First-principles data

formula; case; method; remark; result
interstitial oxygen near the HfO2/Ge(001) heterointerface; 7.2 Å into the Ge from interface 2, the lower (001) face of Ge against HfO2, bonded to 2 Ge at charge 0; HSE06 hybrid DFT; one site in one model; "net spin moment of the cell at charge 0 0.00 Bohr magnetons; minimum bond length at the O atom (O–Ge bond), charge state 0 1.769 Å; IAO charge on the oxygen atom (q = 0) -0.83 e"
clean 4H-SiC (11-20); "surface C atom (bonded to 3 Si, and to C of the adsorbate; 0.1 Å above the adsorbate-free surface's top heavy atom) beside intact adsorbed pyridine, adsorbed at a surface density of 0.93 × 10¹⁴ per cm²"; HSE06 ΔSCF on r²SCAN+rVV10 geometries; -; "C 1s BE (vs. E_vac of the adsorbate-free surface, one-point calibration to experiment) 289.24 eV; C 1s CLS relative to the substrate component 1.34 eV"